{"formula": "interstitial hydrogen near the interface between amorphous HfO2 and monolayer WSe2", "case": "4.0 Å deep in the amorphous HfO2 measured from interface #1, number of bonds: 1 to O for charge +1 e, 2 to Hf for charge -1 e", "xc": "TASK", "remark": "one site in one model; shallow levels aren't counted", "stable charge q (EF at the ML WSe2 VBM) [e]": 1, "charge state with the lowest formation energy for EF at the CBM of ML WSe2 [e]": -1}
{"formula": "Ga:Hf0.75Zr0.25O2 in the non-polar Pbcn phase, with Ga on 12.5% of cation sites and compensating V_O on 3.12% of O sites", "case": "no applied stress, one SQS realization with cell contents Hf21Zr7Ga4O62", "xc": "HSE06 on r²SCAN+rVV10 geometries", "remark": "not checked against measurements", "HOMO offset relative to the polar orthorhombic Pca2_1 phase, with levels aligned at the anions [eV]": -0.28, "CBM relative to the polar Pca21 phase's CBM, anion-aligned [eV]": -0.42}